{"compound": "the reaction CH3CHC* → CH2CHC* + H* on Ru(0001)", "method": "RPBE//rev-vdW-DF2", "activation barrier from the adsorbed reactant [eV]": 0.88}
{"compound": "dissociation step *CNH2 → *NH2 + *C on the (111) facet of Mo", "method": "RPBE//rev-vdW-DF2", "activation barrier from the adsorbed reactant [eV]": 0.82}
{"compound": "splitting of CHNH2* into NH2* and CH* on the Al3Ti(110) surface with aluminum as the outermost layer", "method": "r2SCAN+rVV10//rev-vdW-DF2", "remark": "the same calculation in rev-vdW-DF2 missed its lab check", "activation barrier from the adsorbed reactant [eV]": 0.61}
{"compound": "CH3CH(CH2)CH3 transfer from adsorbed Al(CH3CH(CH2)CH3)F to the Al/Co-terminated CoAl(110) surface leaving adsorbed AlF", "method": "rev-vdW-DF2", "remark": "this method missed its lab check", "activation barrier from the adsorbed reactant [eV]": 0.27}
{"compound": "Al(N(CH3)2)2Cl(ad) → Al(N(CH3)2)2(ad) + Cl(ad) on RuAl(100) (Al-terminated)", "method": "optB88-vdW//rev-vdW-DF2", "remark": "the same calculation in rev-vdW-DF2 missed its lab check", "activation barrier from the adsorbed reactant [eV]": 0.71, "energy of the transition state relative to the gas-phase reactant [eV]": -2.55}
{"compound": "transfer of one oxygen atom from adsorbed MoO(NH) to the Mo/N-terminated β-Mo2N(001) surface to leave adsorbed Mo(NH)", "method": "r2SCAN+rVV10//rev-vdW-DF2", "remark": "the same calculation in rev-vdW-DF2 missed its lab check; the saddle has no imaginary mode on a rigid slab", "activation barrier from the adsorbed reactant [eV]": 2.20}
{"compound": "reaction Mo((CH3)3CN)2(N(CH3)2)2* → Mo((CH3)3CN)2(CH3NCH2)(N(CH3)2)* + H* on Si-terminated hexagonal MoSi2(10-11)", "method": "rev-vdW-DF2", "remark": "this method missed its lab check; further bonds break past the saddle", "activation barrier from the adsorbed reactant [eV]": 1.11, "energy of the transition state relative to the gas-phase reactant [eV]": -1.24}
{"compound": "reaction O2* → 2 O* on Ni-terminated δ-Ni2Si(100) (axes b < a < c)", "method": "r2SCAN+rVV10//rev-vdW-DF2", "remark": "the same calculation in rev-vdW-DF2 missed its lab check; it probably has a faster way to split", "activation barrier from the adsorbed reactant [eV]": 0.17, "energy of the transition state relative to the gas-phase reactant [eV]": -1.59}
{"compound": "reaction Co(iPr-amd)2* → Co(iPr-amd)* + iPr-amd* on Si-terminated CoSi2(111)", "system": "iPr-amd: N,N'-diisopropylacetamidinate", "method": "RPBE//rev-vdW-DF2", "remark": "may be bound too weakly, as this method favours another spin; the barrier may be far too high, as the path may not begin at the reactant's lowest pose; DFT didn't follow the whole path; the reactant is unbound in this method, so this means little", "activation barrier from the adsorbed reactant [eV]": 0.57}
{"compound": "dissociation of adsorbed CH3NH into adsorbed CH2NH and H on Ni/Si-terminated NiSi(010) (b < a < c setting)", "method": "RPBE//rev-vdW-DF2", "remark": "the barrier may be too low, as DFT didn't follow the whole path", "activation barrier from the adsorbed reactant [eV]": 0.82}
{"compound": "*Al(CH3)3 → *Al(CH3)2 + *CH3 on Rh(111) (CH3 precoverage 7.0 nm⁻²)", "system": "1.01 nm² cell", "method": "optB88-vdW//rev-vdW-DF2", "remark": "the same calculation in rev-vdW-DF2 missed its lab check on clean surfaces' barriers; the saddle has no imaginary mode on a rigid slab; the saddle is mainly another motion than the bond's breaking", "activation barrier from the adsorbed reactant [eV]": 0.81, "energy of the transition state relative to the gas-phase reactant [eV]": -0.01}
{"compound": "surface reaction NH2* → NH* + H* on the Si-terminated PtSi(011) surface (axes b < a < c)", "method": "optB88-vdW//rev-vdW-DF2", "remark": "the same calculation in rev-vdW-DF2 missed its lab check", "activation barrier from the adsorbed reactant [eV]": 1.90}